Computed values

ZrMnCoAl (space group F-43m) was studied in PW91, where its net spin moment equals 0.24 μB per atom.
orthorhombic W2MoN3 (space group No. 44) (Imm2 order with 42% unlike pairs) was studied in PBEsol, where its cell volume per atom equals 10.0 Å³ per atom.